DFT results

rhombohedral InGaZnO4 (R3m) with Ce substituting for 25% of the Ga (3.1×10²¹ dopants per cm³), crystal with Ga and Zn in separate layers, periodic array of neutral dopants, at the undoped r2SCAN lattice, no spin-orbit coupling; r2SCAN (remark: not checked against measurements; its carriers are neither clearly free nor bound); mean energy of the second-lowest minority-spin Ce f level in the conduction band (above the valence band edge): 4.15 eV; bottom of the second-lowest minority-spin Ce f level in the conduction band (above the valence band edge): 3.83 eV; top of the second-lowest minority-spin Ce f level in the conduction band (above the valence band edge): 4.70 eV; filling of the second-lowest minority-spin Ce f level in the conduction band: 0.0 %; share on Ce of the second-lowest minority-spin Ce f level in the conduction band: 91 %